Ca2HfMoO6 in P2_1/c; r²SCAN+U; net moment: 0.00 μB/atom